compound & symmetry & system & method & remark & result \\
\hline
monoclinic gallium niobate & P2/c & - & r2SCAN meta-GGA & - & electron band mass 1.08 mₑ \\
rhombohedral ScCd$_{2}$N & R$\bar{3}$m & - & OFR2 & - & density of electronic states g(E) within roughly 0.4 eV on either side of the Fermi level 0.620 states/eV per atom \\
trigonal Al$_{2}$Pt$_{2}$LaAg & P$\bar{3}$m1 & - & r2SCAN+SOC & - & average volume per atom 19.3 Å3/atom \\
tetragonal AuCuBa$_{4}$As$_{2}$ & P4/mmm & superlattice with 1/1 periodicity & DFT (PBEsol) & doubtful: the gap is so narrow that the bands may be inverted & electron band mass 0.12 mₑ \\